First-principles data

| formula | case | theory | remark | result |
|---|---|---|---|---|
| gas-phase reaction P(NEt2)3 → PH(NEt2)2 + EtN=CHMe | - | transition-state theory on ωB97M(2)//PBE0-D3(BJ) | not checked against measurements | log10 k∞ (s⁻¹) at 200 °C -16.1; log10 k∞ (s⁻¹) at 300 °C -10.9; log10 k∞ (s⁻¹) at 400 °C -7.2 |
| a-InGaZnO$_{4}$ (low density, 5.53 g/cc) | O atom (bonded to 1 In and 2 Ga; 2.78 Å from the defect) at an O vacancy (charge 0; the missing O was bonded to 1 In, 2 Ga and 1 Zn; nearest metals Ga at 1.7 Å, Zn at 1.8 Å, In at 2.4 Å, Ga at 2.5 Å and Ga at 3.4 Å) | HSE06 on r2SCAN geometries | such values missed their lab check; a learned potential made the glass | ¹⁷O C_Q 6.07 MHz |